Calculated properties

Crystal & System & Functional & Remark & Distance from Ru to its nearest atom [Å] \\
\hline
amorphous TeO$_{2}$ with one added Ru atom & charge state -1, ground-state site in each structural model, averaged over models & DFT-r2SCAN & this method missed its lab check; a learned potential made the glass & 2.00 \\